Simulation summary

formula; symmetry; system; theory; result
MoSSe; Pmma; -; PBEsol+DMFT; "largest persistent d-electron local moment in the paramagnet 0.069 μB; largest instantaneous d-shell magnetic moment 1.737 μB"
4H-ZnS; -; niobium replacing zinc (site 2 of 2), 1 out of 16; PBEsol+DMFT; "largest persistent d-electron local moment in the paramagnet 2.475 μB; largest instantaneous d-shell magnetic moment 2.717 μB"
tetragonal AgPt2Mo; P4/mmm, no. 123; -; PBEsol+DMFT; "largest persistent d-electron local moment in the paramagnet 0.155 μB; largest instantaneous d-shell magnetic moment 1.783 μB; mass enhancement factor 1.073"
orthorhombic InRh2P; Pmmn, no. 59; (100)-oriented surface, 3.5 Å slab; PBEsol+DMFT; "largest persistent d-electron local moment in the paramagnet 0.014 μB; largest instantaneous d-shell magnetic moment 1.178 μB; mass enhancement factor 1.081"